DFT results

When YZnIn [Imm2, no. 44] is calculated with r2SCAN, the states at the Fermi level is 0.46 per eV per atom.
We ran r2SCAN on Sc8As3Te4S [R-3m] and found that its states at the Fermi level is 0.44 per eV per atom.
We ran r2SCAN on Mg₁₄NiCu [Amm2, no. 38] and found that its states at the Fermi level is 0.33 per eV per atom.
We ran r2SCAN on In4SnBi [Pmma] and found that its states at the Fermi level is 0.43 per eV per atom.
When Ni15ZnSn4 [P4/mmm] is calculated with r2SCAN, the states at the Fermi level is 0.62 per eV per atom.
When Ni₉InSi₂ [P4/mmm, no. 123] is calculated with r2SCAN, the states at the Fermi level is 0.64 per eV per atom.
When ordered Mg₀.₅Zn₁.₅Ag [C2/m, no. 12] is calculated with r2SCAN, the states at the Fermi level is 0.23 per eV per atom.
We ran r2SCAN on LaPd₂In₃ [P6/mmm, no. 191] and found that its states at the Fermi level is 0.45 per eV per atom.
We ran r2SCAN on MgGa6Sn2 [C2/m] and found that its states at the Fermi level is 0.36 per eV per atom.
We ran r2SCAN on RuPt2Au [R-3m] and found that its states at the Fermi level is 1.06 per eV per atom.
When CuMnAm₂O₆ [P2₁/c, no. 14] is calculated with r2SCAN+U, the states at the Fermi level is 0.24 per eV per atom.
We ran r2SCAN on Ni15CuZn4 [P4/mmm] and found that its states at the Fermi level is 0.69 per eV per atom.